Simulation summary

- amine-functionalized monoclinic HfO2(001) bearing 3.8 bridging NH2 and 3.8 bridging OH groups per square nanometer, surface Hf atom (bonded to 5 O, and to O of the adsorbate; 1.2 Å below the adsorbate-free surface's top heavy atom) beside reacted O3 (split into HO2 (with H from the slab, on Hf) and H2NO (with NH2 from the slab, with no bond to the surface)), coverage 0.95 per nm²: PBEsol ΔSCF on r²SCAN+rVV10 geometries (remark: its lab check passed, but had no case like this; the surface is metastable, as it has a lower form; other products may be lower; less sure for a transition metal in a compound) EB(Hf 4f7/2) − EB(substrate Hf 4f7/2) -0.11 eV